Crystal & Symmetry & Functional & Mass density [g/cm^3] & Decomposition energy (negative if stable) [meV per atom] & Total DOS at the Fermi energy [per eV per atom] \\
\hline
Zr3AlC & Cmcm & DFT-PBEsol & 5.87 & 9 & 0.89 \\